DFT results

HSE06-D3//r²SCAN+rVV10 run on MoO2Cl2 adsorption on chlorinated rutile-phase TiO2(110) (2.6 Cl_t and 2.6 Cl_br per nm²), coverage 0.87 per nm², intact (remark: not checked against measurements; depends on the slab's thickness) finished: adsorption energy (negative if bound) = -1.53 eV
harmonic transition-state theory on rev-vdW-DF2 run on surface reaction MoO2Br2_ads → MoOBr2_ads + O_ads on Mo(110) with 5.3 × 10¹⁴ cm⁻² of preadsorbed Br, 1.12 nm² cell (remark: this method missed its lab check on clean surfaces' barriers; the layer rearranges into a higher form than its reference, and a lower one may exist; the saddle has no imaginary mode on a rigid slab; may be too fast, as any rise to the separated fragments isn't counted) finished: lg(k_fwd/s⁻¹) at 200 °C = 11.1, lg(k_fwd/s⁻¹) at 300 °C = 11.4, lg(k_fwd/s⁻¹) at 400 °C = 11.6
r2SCAN run on 4H-SiC (space group P6₃mc) in which Bi replaces 2.08% of the C atoms (1.0×10²¹ cm⁻³), periodic array of neutral dopants, site beside 4 Si (hexagonal), at the undoped r2SCAN lattice, site symmetry 3m, no spin-orbit coupling (remark: not checked against measurements; another form is close in energy, and other methods may prefer it) finished: doping-induced shift of the lowest level of the split conduction band edge = -0.558 eV, unfolding weight of the lowest-energy CBM sublevel = 19 %, ΔEC on doping, 2nd-lowest sublevel of the split edge = -0.126 eV, unfolding weight of the second CBM sublevel in order of increasing energy = 11 %, energy shift due to doping of the third-lowest-lying level of the split conduction band bottom = 0.036 eV, spectral weight of the third-lowest level into which the conduction band edge splits = 63 %
PBEsol run on diffusion of the pair of substitutional S and a vacancy on Rh sites along the Σ3 (111)[1-10] symmetric tilt grain boundary in CsCl-type RhAl (remark: not checked against measurements) finished: E_seg relative to the same defect in bulk RhAl (negative = bound) = -2.06 eV
r2SCAN run on amorphous InGaZnO4 quenched at 270 K/ps, In atom (bonded to 6 O; 2.79 Å from the defect) at interstitial H (charge +1; as a hydroxyl; nearest metals Ga at 2.5 Å, Ga at 2.6 Å, Ga at 2.7 Å, In at 2.8 Å and Zn at 2.8 Å) (remark: such values missed their lab check, which had only other elements; a learned potential made the glass) finished: ¹¹⁵In C_Q = 134 MHz, quadrupolar asymmetry = 0.38
binary-encounter-Bethe (BEB) theory on Hartree-Fock orbitals with an ωB97M-V threshold run on gaseous MoO2F2, name: difluorodioxomolybdenum (remark: not checked against measurements; Hartree-Fock's electronic state may differ from DFT's) finished: total electron-impact ionization cross section at 200 eV = 6.90 Å², total electron-impact ionization cross section at 500 eV = 4.56 Å², total electron-impact ionization cross section at 1000 eV = 2.90 Å²
ωB97M-V//ωB97X-D3(BJ) run on gaseous Mo(MeCp)(CO)2(NO)⁻, anion of: dicarbonyl(methylcyclopentadienyl)(nitrosyl)molybdenum finished: ground-state 2S + 1 value = 2
r²SCAN + a Boltzmann size-effect model run on cubic LiCu2Ge [#225], (111) top surface, current along [10-1], single crystal with fully diffuse surfaces (remark: not checked against measurements; its bulk resistivity comes from a calculation that missed its lab check) finished: line resistivity at 295 K (5 nm CD, aspect ratio 1) = 26.6 μΩ-cm, line resistivity at 295 K (10 nm CD, aspect ratio 1) = 16.7 μΩ-cm, line resistivity at 295 K (20 nm CD, aspect ratio 1) = 11.7 μΩ-cm
harmonic transition-state theory on r²SCAN+rVV10//rev-vdW-DF2 run on reaction ring-C6* → chain-C6* on Al-terminated θ-CuAl2(001), chain-C6: a chain of bare carbon atoms, ring-C6: a ring of bare carbon atoms (remark: the same calculation in rev-vdW-DF2 missed its lab check on barriers; the surface itself rearranges) finished: lg(k_fwd/s⁻¹) at 200 °C = 0.8, lg(k_fwd/s⁻¹) at 300 °C = 3.1, lg(k_fwd/s⁻¹) at 400 °C = 4.7
r2SCAN run on hexagonal Si3N4 [#176], β-Si3N4-type structure, in shear on (10-10) along [-12-10], other stresses relaxed finished: shear-induced dilatation at 21% shear strain = -1.9 %, shear-induced dilatation at 24.5% shear strain = -2.5 %, shear-induced dilatation at 26.2% shear strain = -2.9 %, shear-induced dilatation at 26.7% shear strain = -3.1 %
RPBE on rescaled r²SCAN geometries (VASP) run on cubic Al [#225], Ru substituting for Al at an intrinsic stacking fault (ISF) on (111), relative to its site in the bulk (remark: not checked against measurements; the reference site may not be converged) finished: site energy at 1.2 Å from the fault center (hexagonal stacking) = 0.107 eV, segregation energy in a cubic-stacked layer 3.5 Å from the fault centre = 0.137 eV, segregation energy in a cubic-stacked layer 5.8 Å from the fault centre = -0.087 eV
r²SCAN-D4/SMD//B3LYP-D4 run on Ge–Si bond cleavage in Ge(SiH3)(OH)2-SiH3 (a cluster model of SiGe) by HF together with H3O⁺ in aqueous solution, 3 further explicit waters, etchant at 1 mol/L, its parts already together, associative path (remark: this method missed its lab check; in ωB97M-V/SMD it lies below a neighboring minimum, so is no barrier from that side) finished: ΔG_TS2 (Ge-Si breaking + H transfer, T = 25 °C, relative to the free reactants) = 155.8 kJ/mol, Gibbs energy ΔG of transition state 3 (involving 2 hydrogen transfers) at 25 °C referenced to the reactants at infinite separation = 144.1 kJ/mol